Computed values

According to WC, Cu substituting for In (site 1 of 2) in monoclinic InVO4 (C2/m) (1 in 4) (remark: doubtful: it includes the strain energy of another functional's geometry) has a substitution energy of 4.16 eV.
At the r2SCAN meta-GGA level, an Ag_As center in tetragonal CdAs₂ (I4₁22, tetragonal) (site fraction 1/16) shows a substitution energy of 1.84 eV.